Simulation summary

Q: What does r2SCAN+rVV10 give for a S-for-Cl substitution (next to 1 Mg and 2 Mn) in a sheet of Mg₂MnCl₆ (1/18 substitution)?
A: The ΔE_sub is 2.3 eV.

Q: What does r2SCAN meta-GGA give for a W-for-Si substitution (site 1 of 2) in 4H-carborundum (1/16 substitution)?
A: The ΔE_sub is 4.6 eV.

Q: What does DFT (PBEsol) give for a Co-for-Ni substitution in Ni₂GaO₄ (space group I4₁/amd) (1/8 substitution)?
A: The ΔE_sub is -0.8 eV.

Task: estimate the DFT (PBEsol) result for a Cl-for-Se substitution (site 2 of 2) in Mg₂Cd₂Se₃Te (space group C2) (1/12 substitution).
Answer: ΔE_sub 0.5 eV

Task: estimate the r2SCAN meta-GGA result for Zn substituting for Cr in C11b Cr2Al (space group I4/mmm) (1 in 18).
Answer: ΔE_sub 0.5 eV

Q: What does r2SCAN+D3(BJ)-ATM give for a Li-for-Mg substitution in Mg₂Ga (space group P6₃/mmc) (1/36 substitution) (remark: doubtful)?
A: The ΔE_sub is -0.2 eV.

Task: estimate the AM05 result for Zr substituting for Ti in TiPdSi (space group Pnma) (1 in 8) (remark: doubtful: it includes the strain energy of another functional's geometry).
Answer: ΔE_sub -0.3 eV

Task: estimate the BEEF-vdW result for a La-for-Ca substitution in CaAl₄ (space group I4/mmm) (1/9 substitution).
Answer: ΔE_sub -0.9 eV

Task: estimate the PET-OMat-S (machine-learned potential) result for a Sc-for-vanadium substitution (site 1 of 3) in pentavanadium octasulfide (V₅S₈) (space group C2/m) (1/10 substitution).
Answer: ΔE_sub -2.0 eV

Task: estimate the HSE06 hybrid DFT result for a Zn-for-Ti substitution in anatase titanium(IV) oxide (space group I4₁/amd) (1/10 substitution).
Answer: ΔE_sub 10.9 eV

Q: What does r2SCAN-L give for a Te-for-S substitution (site 2 of 6) in MgCd₅S₆ (space group P3m1) (1/18 substitution) (remark: doubtful: it includes the strain energy of another functional's geometry)?
A: The ΔE_sub is 0.8 eV.

Q: What does DFT (PBEsol) give for a Cu-for-Fe substitution in WFePd₆ (space group P4/mmm) (1/4 substitution)?
A: The ΔE_sub is -0.8 eV.

Q: What does HSE06 hybrid DFT give for a W-for-Ag substitution in orthorhombic AgCNS (1/8 substitution) (remark: doubtful: it includes the strain energy of another functional's geometry)?
A: The ΔE_sub is 4.6 eV.

Task: estimate the PET-MAD-S 1.6 (machine-learned potential) result for a Cd-for-Ag substitution in PtAg₃ (space group Pm-3m) (1/24 substitution).
Answer: ΔE_sub -0.8 eV

Task: estimate the OFR2 result for a Sn-for-Ga substitution in Ti₃GaCN (space group P-3m1) (1/8 substitution) (remark: doubtful: it includes the strain energy of another functional's geometry).
Answer: ΔE_sub 0.1 eV

Task: estimate the MS1 result for F substituting for O in GaAlO2 (space group R-3m) (1 in 14) (remark: doubtful: it includes the strain energy of another functional's geometry).
Answer: ΔE_sub 0.1 eV